Simulation summary

r²SCAN predicts that KBaAsO4 (space group Pnma) has an enthalpy of formation of -2.29 eV/atom.

HSEsol gives Sr16SnV7O32 (space group C2/m) an enthalpy of formation of -2.94 eV/atom.

r²SCAN gives PbMgSnO₃ (space group Pnma, No. 62) (NM calculation) an enthalpy of formation of -1.79 eV/atom.

r²SCAN gives ZnSnSbP (space group I2₁2₁2₁, No. 24) an enthalpy of formation of -0.14 eV/atom.

r²SCAN predicts that In₃PS₂ (space group Immm, No. 71) has an enthalpy of formation of -0.48 eV/atom.

r²SCAN gives Dy4Sb3 (space group I-43d) an enthalpy of formation of -1.18 eV/atom.

r²SCAN predicts that CuBC4N4 (space group P-43m) has an enthalpy of formation of 0.21 eV/atom.

r²SCAN gives orthorhombic Lu₂Mo₃O₁₂ an enthalpy of formation of -2.70 eV/atom.